First-principles data

## YGaI2Cl2 [P-1]
BEEF-vdW results
mixing enthalpy with respect to C2/m YGaI4 and C2/m YGaCl4: 7.925 meV/atom